Task: estimate the HSE06 result for BaAl4O7 [P63/m].
Answer: ρ_calc 4.289 g cm⁻³, avg. NN distance r_NN 1.874 angstrom, cell parameter a 4.892 angstrom, c 13.35 angstrom and average distance d_avg from Al to the 4 nearest atoms 1.839 angstrom

Q: What does HSE06 give for CaCu3Si3GeO12 [R-3]?
A: The ρ_calc is 5.612 g cm⁻³, the avg. NN distance r_NN is 1.855 angstrom, the cell parameter a is 9.901 angstrom, the c is 6.060 angstrom, the average distance d_avg from Ge to the 6 nearest atoms is 1.881 angstrom and the average distance d_avg from Si to the 6 nearest atoms is 1.806 angstrom.

Q: What does r²SCAN give for La4Ir8Si7Ge [I-42m]?
A: The ρ_calc is 11.05 g cm⁻³, the avg. NN distance r_NN is 2.595 angstrom, the cell parameter a is 5.959 angstrom, the c is 20.00 angstrom, the average distance d_avg from Ge to the 4 nearest atoms is 2.501 angstrom and the average distance d_avg from Si to the 4 nearest atoms is 2.455 angstrom.

Q: What does r²SCAN give for Ba2LaRuS6 [Fm-3m] (remark: not the ground state)?
A: The ρ_calc is 4.469 g cm⁻³, the avg. NN distance r_NN is 2.638 angstrom, the cell parameter a is 10.17 angstrom and the average distance between each S atom and its closest neighbour is 2.350 angstrom.

Q: What does r²SCAN give for CuAgIn4As2Te4 [C222]?
A: The ρ_calc is 5.789 g cm⁻³, the avg. NN distance r_NN is 2.637 angstrom, the cell parameter a is 6.266 angstrom, the lattice parameter b is 18.86 angstrom, the c is 6.267 angstrom and the average distance d_avg from Cu to the 4 nearest atoms is 2.579 angstrom.

Task: estimate the HSE06 result for Mg2Cd6TeSSe6 [P1].
Answer: ρ_calc 4.920 g cm⁻³, avg. NN distance r_NN 2.601 angstrom, cell parameter a 8.273 angstrom, lattice parameter b 8.273 angstrom, c 8.660 angstrom and average distance d_avg from S to the 4 nearest atoms 2.556 angstrom

Q: What does r²SCAN give for Co2CuAg4Al [P4mm]?
A: The ρ_calc is 9.090 g cm⁻³, the avg. NN distance r_NN is 2.635 angstrom, the cell parameter a is 2.830 angstrom, the c is 14.59 angstrom, the average distance d_avg from Cu to the 12 nearest atoms is 2.741 angstrom and the average distance d_avg from Ag to the 12 nearest atoms is 2.796 angstrom.

Task: estimate the GGA-PBEsol result for PbCdSn2S4 [C2/m].
Answer: ρ_calc 6.087 g cm⁻³, avg. NN distance r_NN 2.755 angstrom, cell parameter a 13.26 angstrom, lattice parameter b 4.052 angstrom, c 7.078 angstrom and conventional unit cell angle β 100.6 deg

Task: estimate the r²SCAN result for La3Pt4Zn3Cd [Cm].
Answer: ρ_calc 10.76 g cm⁻³, avg. NN distance r_NN 2.739 angstrom, cell parameter a 16.35 angstrom, lattice parameter b 4.148 angstrom, c 7.676 angstrom and conventional unit cell angle β 116.9 deg

Task: estimate the GGA-PBEsol result for Mn2Si3Ge [Amm2].
Answer: ρ_calc 6.167 g cm⁻³, avg. NN distance r_NN 2.432 angstrom, cell parameter a 4.394 angstrom, lattice parameter b 4.398 angstrom, c 7.433 angstrom and average distance d_avg from Si to the 10 nearest atoms 2.516 angstrom

Task: estimate the r²SCAN result for Fe2CoNi5 [Cmmm].
Answer: ρ_calc 8.875 g cm⁻³, avg. NN distance r_NN 2.467 angstrom, cell parameter a 6.986 angstrom, lattice parameter b 7.103 angstrom, c 3.500 angstrom and average distance d_avg from Co to the 12 nearest atoms 2.484 angstrom

Task: estimate the r²SCAN result for LaLu3Cr4C2Si4 [Amm2].
Answer: ρ_calc 7.441 g cm⁻³, avg. NN distance r_NN 2.244 angstrom, cell parameter a 5.568 angstrom, lattice parameter b 5.572 angstrom, c 14.50 angstrom and average distance between each La atom and its closest neighbour 2.574 angstrom

Q: What does r²SCAN give for W2CoPt5 [Amm2]?
A: The ρ_calc is 19.73 g cm⁻³, the avg. NN distance r_NN is 2.657 angstrom, the cell parameter a is 4.541 angstrom, the lattice parameter b is 5.447 angstrom, the c is 9.540 angstrom and the average distance d_avg from Co to the 12 nearest atoms is 2.745 angstrom.

Task: estimate the GGA-PBEsol result for MgCdZn2SeS3 [Cm].
Answer: ρ_calc 4.143 g cm⁻³, avg. NN distance r_NN 2.391 angstrom, cell parameter a 26.27 angstrom, lattice parameter b 3.959 angstrom, c 6.851 angstrom and conventional unit cell angle β 95.00 deg

Q: What does r²SCAN give for Y5ScIn2N2 [I4/mmm]?
A: The ρ_calc is 5.766 g cm⁻³, the avg. NN distance r_NN is 2.544 angstrom, the cell parameter a is 6.794 angstrom, the c is 9.323 angstrom, the average distance d_avg from Sc to the 2 nearest atoms is 2.234 angstrom and the average distance d_avg from Y to the 2 nearest atoms is 2.409 angstrom.

Q: What does r²SCAN give for vanadium dioxide [C2/m]?
A: The ρ_calc is 4.481 g cm⁻³, the avg. NN distance r_NN is 1.871 angstrom, the cell parameter a is 13.93 angstrom, the lattice parameter b is 2.831 angstrom, the c is 4.699 angstrom and the conventional unit cell angle β is 95.44 deg.
Experiment gives VO2 (P21/c) a density of 4.65 g/cm³.

Q: What does r²SCAN give for Y4GeBiTe2 [P2/m]?
A: The ρ_calc is 6.348 g cm⁻³, the avg. NN distance r_NN is 2.996 angstrom, the cell parameter a is 7.553 angstrom, the lattice parameter b is 4.331 angstrom, the c is 7.559 angstrom and the conventional unit cell angle β is 109.2 deg.

Q: What does r²SCAN give for Zr4Nb4BiSb3 [Amm2]?
A: The ρ_calc is 8.436 g cm⁻³, the avg. NN distance r_NN is 2.934 angstrom, the cell parameter a is 5.860 angstrom, the lattice parameter b is 5.868 angstrom, the c is 15.01 angstrom and the average distance d_avg from Sb to the 9 nearest atoms is 2.944 angstrom.

Q: What does r²SCAN give for VCr3Fe5 [Imm2] (remark: doubtful)?
A: The ρ_calc is 7.532 g cm⁻³, the avg. NN distance r_NN is 2.464 angstrom, the cell parameter a is 2.896 angstrom, the lattice parameter b is 8.634 angstrom, the c is 8.573 angstrom and the average distance d_avg from Cr to the 8 nearest atoms is 2.484 angstrom.

Task: estimate the r²SCAN result for Sr12SiGe3O4 [Pm].
Answer: ρ_calc 4.369 g cm⁻³, avg. NN distance r_NN 2.691 angstrom, cell parameter a 7.138 angstrom, lattice parameter b 10.12 angstrom, c 7.162 angstrom and conventional unit cell angle β 90.00 deg

Q: What does r²SCAN give for Li3Ag2Cu [Amm2]?
A: The ρ_calc is 5.468 g cm⁻³, the avg. NN distance r_NN is 2.700 angstrom, the cell parameter a is 4.455 angstrom, the lattice parameter b is 2.821 angstrom, the c is 14.50 angstrom and the average distance d_avg from Ag to the 12 nearest atoms is 2.794 angstrom.

Q: What does GGA-PBEsol give for TiV5Co5Ir [Cm]?
A: The ρ_calc is 8.941 g cm⁻³, the avg. NN distance r_NN is 2.471 angstrom, the cell parameter a is 13.60 angstrom, the lattice parameter b is 4.103 angstrom, the c is 5.805 angstrom and the conventional unit cell angle β is 115.1 deg.

Q: What does r²SCAN give for In8As3Sb5 [Cm]?
A: The ρ_calc is 5.567 g cm⁻³, the avg. NN distance r_NN is 2.719 angstrom, the cell parameter a is 14.99 angstrom, the lattice parameter b is 4.524 angstrom, the c is 15.65 angstrom and the conventional unit cell angle β is 100.1 deg.

Task: estimate the r²SCAN result for In3Au2Sb3P2 [C2/m].
Answer: ρ_calc 8.324 g cm⁻³, avg. NN distance r_NN 2.721 angstrom, cell parameter a 13.92 angstrom, lattice parameter b 3.928 angstrom, c 9.889 angstrom and conventional unit cell angle β 120.7 deg

Task: estimate the GGA-PBEsol result for PuPd2 [Fd-3m].
Answer: ρ_calc 13.97 g cm⁻³, avg. NN distance r_NN 2.832 angstrom, cell parameter a 7.574 angstrom and average distance d_avg from Pd to the 6 nearest atoms 2.678 angstrom

Task: estimate the r²SCAN result for Al6B2N2As5P [P1].
Answer: ρ_calc 3.784 g cm⁻³, avg. NN distance r_NN 2.018 angstrom, cell parameter a 6.228 angstrom, lattice parameter b 7.228 angstrom, c 7.321 angstrom and average distance d_avg from P to the 3 nearest atoms 2.210 angstrom

Q: What does r²SCAN give for NbMoCuAl3 [P63mc]?
A: The ρ_calc is 6.369 g cm⁻³, the avg. NN distance r_NN is 2.583 angstrom, the cell parameter a is 5.075 angstrom, the c is 7.793 angstrom, the average distance d_avg from Nb to the 16 nearest atoms is 2.946 angstrom and the average distance d_avg from Mo to the 16 nearest atoms is 2.947 angstrom.

Task: estimate the r²SCAN result for Hf2Al [P63/mmc].
Answer: ρ_calc 10.78 g cm⁻³, avg. NN distance r_NN 2.835 angstrom, cell parameter a 4.819 angstrom, c 5.884 angstrom and average distance d_avg from Hf to the 11 nearest atoms 3.060 angstrom
In experiments on Hf2Al (I4/mcm), the density is 10.283 g/cm³ (X-ray).

Q: What does HSE06 give for In2Al2BAs4P [Cm]?
A: The ρ_calc is 4.692 g cm⁻³, the avg. NN distance r_NN is 2.332 angstrom, the cell parameter a is 13.04 angstrom, the lattice parameter b is 3.927 angstrom, the c is 9.811 angstrom and the conventional unit cell angle β is 118.3 deg.

Task: estimate the r²SCAN result for WNi3Pt3Cu5 [Cm].
Answer: ρ_calc 13.82 g cm⁻³, avg. NN distance r_NN 2.532 angstrom, cell parameter a 11.31 angstrom, lattice parameter b 3.743 angstrom, c 7.170 angstrom and conventional unit cell angle β 90.77 deg

Q: What does r²SCAN give for Hg6SeSTe4 [Cm]?
A: The ρ_calc is 7.687 g cm⁻³, the avg. NN distance r_NN is 2.692 angstrom, the cell parameter a is 7.828 angstrom, the lattice parameter b is 13.62 angstrom, the c is 7.830 angstrom and the conventional unit cell angle β is 109.2 deg.

Task: estimate the r²SCAN result for Al8SiCN4S2 [Amm2].
Answer: ρ_calc 2.836 g cm⁻³, avg. NN distance r_NN 2.009 angstrom, cell parameter a 6.830 angstrom, lattice parameter b 6.758 angstrom, c 9.541 angstrom and average distance d_avg from C to the 4 nearest atoms 1.957 angstrom